| Formula | Space group | System | Method | Electron affinity (EA) [eV] |
|---|---|---|---|---|
| beta-PtI2 | P21/c | (110) surface, 10.3 Å film | HSE06@PBE | 4.75 |